Simulation summary

## MoW2NbSi8 in Cmmm, (100) biaxial strain, ε = +1.5%
PBEsol results
E_strained − E_unstrained: 9.944 meV atom⁻¹
mean in-plane stress (negative in compression): 7.730 GPa

## TaScBa2O6 in P4/mmm, (001) biaxial strain, ε = -3.6%
PET-OMat-S (machine-learned potential) results
E_strained − E_unstrained: 42.06 meV atom⁻¹
mean in-plane stress (negative in compression): -13.94 GPa

## NiFeMn in P3m1, applied [0001]–[1-100] shear of +3.6%
MEAM (force field) results
E_strained − E_unstrained: 2.226 meV atom⁻¹
tangential stress: 1.750 GPa

## Ba3HfTi2O9 in Pmm2, +1.2% biaxial strain in the (100) plane
PBE results
E_strained − E_unstrained: 2.752 meV atom⁻¹
mean in-plane stress (negative in compression): 2.832 GPa

## hexagonal BaCl2, under uniaxial strain of -3% in the [0001] direction
CHGNet 0.3.0 (machine-learned potential) results
E_strained − E_unstrained: 1.891 meV atom⁻¹
σ_uniaxial (tensile > 0): -0.677 GPa

## ordered Ge0.75Si0.25 in P-4m2, under uniaxial strain of -1.5% in the [100] direction
PBE results
E_strained − E_unstrained: 2.136 meV atom⁻¹
σ_uniaxial (tensile > 0): -1.984 GPa

## Cd3Zn3C2Te2 in Cmm2, +3.6% biaxial strain in the (001) plane
PBE results
E_strained − E_unstrained: 17.02 meV atom⁻¹
mean in-plane stress (negative in compression): 3.429 GPa

## CuK2As in Cmcm, (001) biaxial strain, ε = -0.75%
PET-OMAD-S (machine-learned potential) results
E_strained − E_unstrained: 0.416 meV atom⁻¹
mean in-plane stress (negative in compression): -0.327 GPa

## Al2O3 in Pna21, (010) biaxial strain, ε = -2.4%
rigid-ion Morse (force field) results
E_strained − E_unstrained: 13.21 meV atom⁻¹
mean in-plane stress (negative in compression): -10.19 GPa

## GaInSc2Se6 in R3, (0001) biaxial strain, ε = +3%
PBEsol results
E_strained − E_unstrained: 13.62 meV atom⁻¹
mean in-plane stress (negative in compression): 3.075 GPa

## Pt3Ru3La2B4 in P6/mmm, (10-10) biaxial strain, ε = -3%
PET-OMat-S (machine-learned potential) results
E_strained − E_unstrained: 27.71 meV atom⁻¹
mean in-plane stress (negative in compression): -11.06 GPa

## Al5Ni3CoRu in Amm2, under uniaxial strain of +1.5% in the [010] direction
PET-OMat-S (machine-learned potential) results
E_strained − E_unstrained: 1.750 meV atom⁻¹
σ_uniaxial (tensile > 0): 3.042 GPa